DFT results

| Compound | System | Method | Remark | Formation energy ΔE_f with respect to gaseous H2O and H2 [eV] | Change in adsorbate binding energy from the clean surface (positive = weakened, negative = strengthened) [eV] |
|---|---|---|---|---|---|
| adsorbed O atom on O-precovered Ru(0001), precoverage 5.9 × 10¹⁴ cm⁻² | 1.02 nm² cell | rev-vdW-DF2 | this method missed its lab check on clean surfaces | 0.04 | 0.67 |